| Formula | Symmetry | Case | Theory | Result |
|---|---|---|---|---|
| Janus SnSSe | - | - | PBE+D3 | calculated smallest direct gap 1.310 eV |
| Hf1 N5 Ti2 Zr2 | I4/mmm | ε_biax = -1.2% in the (110) plane | SevenNet-0 (machine-learned potential) | energy relative to the unstrained cell 6.513 meV/atom; mean in-plane stress, positive in tension -7.979 GPa |
| Al1 Ga1 O6 Sc2 | P6̄m2 | +1.6% uniaxial deformation along [0001] | SevenNet-l3i5 (machine-learned potential) | energy relative to the unstrained cell 1.575 meV/atom; uniaxial stress, positive in tension 2.904 GPa |
| HfN | P63/mmc | - | PBE | lowest optical phonon at the zone centre (negative if imaginary) 123.9 cm⁻¹ |